We ran MACE-MPA-0 (machine-learned potential) on As substituting for C in In4CN3 (Pm-3m) (site fraction 1/4) and found that its substitutional energy is -0.75 eV. We ran PET-MAD-S 1.6+D3(BJ) (machine-learned potential) on Al substituting for Sn (site 2 of 4) in Sn4S5Se3 (P3m1) (1 in 12) and found that its substitutional energy is -0.70 eV.